Computed values

| crystal | system | method | remark | ΔΔE_ads vs. clean surface (positive = weaker binding) [eV] |
|---|---|---|---|---|
| SiH$_3$SiH$_2$ on F-precovered Ru(0001) (11.8 F/nm²) | surface cell area 1.02 nm² | optB88-vdW//rev-vdW-DF2 | the same calculation in rev-vdW-DF2 missed its lab check on clean surfaces; an adsorbed state may be short-lived; an adsorbate has partly split | 2.90 |